Calculated properties

gas-phase reaction Mg(Me-amd)2 + H2O → Mg(OH)(Me-amd) + HMe-amd, Me-amd: N,N'-dimethylacetamidinato | transition-state theory on CCSD(T)//PBE0-D3(BJ) (remark: not checked against measurements; the saddle lies below the separated products; the reactants first form a complex; the barrier from the reactants' complex may be much higher) | log10 k_eff (s⁻¹) per molecule at 100 Pa co-reactant pressure and 200 °C: 4.1 | log10 k_eff (s⁻¹) per molecule at 100 Pa co-reactant pressure and 300 °C: 5.2 | log10 k_eff (s⁻¹) per molecule at 100 Pa co-reactant pressure and 400 °C: 5.6
(2×2)-O_fcc/Ir(111) at θ_O = 0.25, Cl atom (bonded to Ir of the surface) of reacted NbCl5 (split into Cl4Nb (on Ir and O) and Cl (on Ir)), coverage 0.98 × 10¹⁴ cm⁻² | r2SCAN on r2SCAN+rVV10 geometries (remark: other products may be lower) | initial-state Bader charge of Cl (no core hole): -0.35 e | QTAIM charge of Cl in the presence of the core hole, including the hole's charge: 0.07 e | increase in the adsorbate's Bader electron population with the core hole (an overestimate of the charge transfer): 0.66
underdense amorphous InGaZnO4 of density 5.53 g/cm³, O atom (bonded to 1 In, 1 Ga and 2 Zn; 3.28 Å from the defect) at an O vacancy with one H 2.7 Å away (charge -1; as H on metal; the missing O was bonded to 2 In and 1 Zn; the metals nearest to the vacant site are Zn at 1.7 Å, In at 1.7 Å, In at 2.3 Å, Zn at 3.2 Å and In at 3.3 Å) | DFT (r2SCAN) (remark: such values missed their lab check; a learned potential made the glass; metals trap two of the electrons, and in HSE06 such forms are almost never as stable as charge +1) | C_Q (e²qQ/h) of ¹⁷O: 2.33 MHz | quadrupolar asymmetry: 0.78
aqueous cleavage of the Si-O bond of Si(OSi(OH)3)F2-OSi(OH)3 (a cluster model of SiO2) by HF2⁻, explicit solvation by 3 further H2O, 1 mol dm⁻³ etchant, associative mechanism as an alternative to the lowest route found | PBE0-D3(BJ)/SMD//B3LYP-D4 (remark: this method missed its lab check; rough, as a constrained structure stands in for a saddle) | ΔG‡ at 25 °C (maximum rise in G from the reactants or any prior minimum): 31.7 kJ/mol
3C-SiC [F-43m], Mo on Si's site, 3C polytype, charge +1, spin 1/2, about D2d symmetry, nucleus: Si with 4 C at 1.88 to 1.89 Å, 5.34 Å from the atom with the most spin, mean of 8 alike | DD-PBE0 on HSE06 geometries (remark: the isotropic part lacks core polarization) | isotropic HFCC of ²⁹Si: -1.47 MHz | ²⁹Si anisotropic hyperfine parameter b (with A∥ = a + 2b): -0.11 MHz
bilayer of a-Al2O3 on top of a-InGaZnO4, O atom (bonded to 1 O at 1.45 Å and 2 Zn at 2.15 to 2.17 Å; bonded to the added O; 5.4 Å into the amorphous InGaZnO4 from the interface) at interstitial O (charge 0; 5.3 Å into the amorphous InGaZnO4 from the interface) in a stack | PBEsol ΔSCF on HSE06 geometries (remark: atoms' shifts narrowly missed their lab check; one small model of the interface; includes a wider rearrangement of the stack) | ΔBE(O 1s) vs. the interior mean of defect-free amorphous InGaZnO4: 1.28 eV | initial-state term of the O 1s XPS chemical shift, measured from the mean peak position within the amorphous InGaZnO4 layer of the model without the defect: 0.94 eV | ΔBE(O 1s), final-state component, w.r.t. avg. BE inside defect-free a-InGaZnO4: 0.34 eV
a Si vacancy with added 4 H near the interface of SiO2 on Si(001) (model 2), 2.7 Å into the Si from interface 1 | hybrid DFT (HSE06) (remark: one site in one model; shallow levels aren't counted) | q for all EF within the Si band gap: 0.00 e
Si–N bond cleavage by HF at SiF2-NH in the SiF2NH(SiH2NH) ring (silicon nitride cluster model) in aqueous solution, 3 additional explicit water molecules, 1 M etchant, associative mechanism | ωB97M-V/SMD//B3LYP-D4 (remark: this method missed its lab check; ωB97M-V's Si-N barriers are far below those from measured etch rates) | gas-phase electronic term ΔE‡_gas of the Gibbs energy of activation at 25 °C: -0.2 kJ/mol | implicit solvation contribution to the free energy barrier at 25 °C: -13.8 kJ/mol | ΔZPE term of the free-energy barrier ΔG‡ at 25 °C: 0.3 kJ/mol | thermal enthalpy part of the Gibbs energy barrier at 25 °C: 1.7 kJ/mol | −TΔS contribution to ΔG‡ at 25 °C: 44.4 kJ/mol